First-principles data

HgMg2SeTe2 (space group No. 156), biaxial ε_∥ = +2.4%, (0001) plane by PBEsol => lowest optical phonon frequency at Γ (imaginary shown as negative) 23.74 cm⁻¹